DFT (LDA) predicts that polar orthorhombic (Pca21) HfO2 with La on 12.5% of the cation sites and W on 6.25% of the cation sites (stress-free, single Hf26La4W2O64 special quasirandom structure, collective polarization reversal through the Pbcm intermediate with oxygen crossing the cation planes) (remark: not checked against measurements) has a polarization reversal barrier of 158.4 meV per formula unit, an energy difference between the reversed and initial states at fixed dopant positions of -0.7 meV per formula unit and a ferroelectric polarization Ps along c, half of the total reversal 2P_s of 73.8 μC cm⁻².

hybrid DFT (HSE06) gives Ga on S's site in free-standing monolayer 2H-MoS2 (remark: such sites, shapes and spins missed their lab check) a M_tot (spin only, q = +1) of 0.0 μB, a nearest-neighbor Ga–S distance in charge state +1 of 3.00 Å, a net Bader charge of Ga in the +1 charge state of 0.61 e, a M_tot (spin only, q = 0) of 1 μB, a nearest-neighbor Ga–Mo distance in charge state 0 of 3.24 Å and a net Bader charge of Ga in the 0 charge state of 0.50 e.